{"formula": "tetragonal LaOCl", "sg": "P4/nmm", "case": "+4.5% biaxial strain in the (100) plane", "xc": "WC", "remark": "doubtful", "hole mass (harmonic mean over directions) [m_e]": 1.504}
{"formula": "GaAlS3", "sg": "R-3", "xc": "GGA-PBEsol", "hole mass (harmonic mean over directions) [m_e]": 0.601, "shear modulus (Hill average) [GPa]": 40.66, "Young's modulus (Hill average) [GPa]": 107.2, "elastic constant C11 [GPa]": 169.6, "elastic constant C12 [GPa]": 76.94}
{"formula": "PbSnO2", "case": "sheet, +0.8% biaxial strain in its plane", "xc": "WC", "hole mass (harmonic mean over directions) [m_e]": 2.761, "energy relative to the unstrained cell [meV/atom]": 0.943, "mean in-plane stress, positive in tension [N/m]": 0.477}
{"formula": "Sc2O3", "sg": "Ia-3", "case": "in the Y2O3 lattice", "xc": "r2SCAN meta-GGA", "remark": "doubtful", "hole mass (harmonic mean over directions) [m_e]": 1.361}
{"formula": "HfPtSi", "sg": "F-43m", "xc": "DFT-LDA", "hole mass (harmonic mean over directions) [m_e]": 0.458, "shear modulus (Hill average) [GPa]": 73.65, "Young's modulus (Hill average) [GPa]": 195.1, "elastic constant C11 [GPa]": 258.8, "elastic constant C12 [GPa]": 148.7}
{"formula": "RbBSe3", "sg": "P21/c", "xc": "GGA-PBEsol", "hole mass (harmonic mean over directions) [m_e]": 1.027}
{"formula": "SrBa2F6", "sg": "P-3m1", "case": "under +2.25% shear between [0001] and [11-20]", "xc": "optB88-vdW", "remark": "doubtful", "hole mass (harmonic mean over directions) [m_e]": 4.913}
{"formula": "GeSn2N4", "sg": "Pm", "case": "under an applied pressure of 4 GPa", "xc": "GGA-PBE", "remark": "doubtful", "hole mass (harmonic mean over directions) [m_e]": 1.937}
{"formula": "Ba2PbSn3O9", "sg": "P4/mmm", "xc": "GGA-PBEsol", "remark": "doubtful", "hole mass (harmonic mean over directions) [m_e]": 1.631}
{"formula": "MgCoO2", "sg": "Pmn21", "xc": "PBE+U", "remark": "not the ground state; doubtful", "hole mass (harmonic mean over directions) [m_e]": 1.151}
{"formula": "Ga2Cd3SnO8", "sg": "Cm", "xc": "mBJ", "remark": "doubtful", "hole mass (harmonic mean over directions) [m_e]": 2.267}
{"formula": "ScGa2In3N6", "sg": "C2/m", "xc": "mBJ", "hole mass (harmonic mean over directions) [m_e]": 0.694}
{"formula": "LiF", "sg": "Fm-3m", "case": "+1.6% uniaxial strain along [001], other dimensions held", "xc": "GGA-PBEsol", "remark": "doubtful", "hole mass (harmonic mean over directions) [m_e]": 2.471}
{"formula": "GaAl7As4Sb4", "sg": "Cm", "case": "+3% equibiaxial strain in (100)", "xc": "MS2", "hole mass (harmonic mean over directions) [m_e]": 0.232}
{"formula": "LiH2OCl", "sg": "Cmcm", "case": "-0.75% equibiaxial strain in (100)", "xc": "PBE+D3", "remark": "doubtful", "hole mass (harmonic mean over directions) [m_e]": 1.635}
{"formula": "TiSi3O8", "sg": "C2/m", "case": "(010)-plane biaxial strain: +2.25%, cell clamped out of plane", "xc": "GGA-PBE", "hole mass (harmonic mean over directions) [m_e]": 1.690, "energy relative to the unstrained cell [meV/atom]": 12.54, "mean in-plane stress, positive in tension [GPa]": 9.713}